{"compound": "MgCoNi3O8", "space_group": "R-3m", "system": "+3% biaxial strain in the (11-20) plane", "method": "DFT (LDA)", "mean density of states in a window of roughly ±0.4 eV centred on E_F [states/eV per atom]": 0.689}